{"formula": "InGaZnO4 (amorphous, 6.9 surface OH per nm²)", "case": "O atom (bonded to H and C, and to Ga of the surface; donating an H bond to O) of intact adsorbed EtOH, surface coverage 0.86 nm⁻²", "xc": "r2SCAN ΔSCF on r2SCAN+rVV10 geometries", "remark": "not checked against measurements; one small patch, and a learned potential made the glass; the surface is metastable, as it has a lower form", "core-level O 1s binding-energy shift (relative to O bonded to H and C in gaseous EtOH) [eV]": -1.26, "initial-state part of the O 1s shift (relative to O bonded to H and C in gaseous EtOH) [eV]": 0.76, "final-state (screening) part of the O 1s shift (relative to O bonded to H and C in gaseous EtOH) [eV]": -2.02}